First-principles data

crystal & symmetry & case & theory & remark & result \\
\hline
Si3As4 & P-43m & - & r2SCAN & - & average volume per atom 21.6 Å^3/atom \\
CuCrS2 & R3m & Ni substituting for Cr, 1 in 7 & mBJ & doubtful: the moment doesn't fit the electron count, so bands are partly filled on this k-mesh & net spin magnetisation per cell 19.15 μ_B; largest on-site spin moment 2.750 μ_B \\
SnMoSeS3 & Pm & - & PBE+D3(BJ) & doubtful: the cell and its end members may not have kept one structure & ΔE_mix vs. P21/m SnMoSe4 and P21/m SnMoS4 -5.149 meV atom⁻¹ \\
InI & - & freestanding sheet & PBE & - & lattice constant a 6.985 angstrom; b-axis lattice constant 6.994 angstrom; average nearest-neighbor distance ⟨d_NN⟩ 3.237 angstrom; geometric thickness (center to center of the outermost atoms) 3.450 angstrom; average distance from In to its 5 nearest neighbors 3.448 angstrom \\
Ga2Al3As5 & I-4m2 & (100) surface, 4.1 Å film & PBE+D3(BJ) & - & calculated E_g 1.88 eV \\
Co2GeSi & P21 & (001) surface, 9.1 Å film & PBE & - & work function Φ 4.49 eV \\
TaNb3PN3 & Pm & - & PET-OMat-S (machine-learned potential) & - & v_t (polycrystal) 4.180 km/s; Debye temperature Θ_D from the average sound velocity 598.0 K \\
CdHgZn3S5 & R3m & - & PBEsol & without LO-TO splitting & maximum zone-center phonon frequency (no LO-TO splitting) 336 cm^-1 \\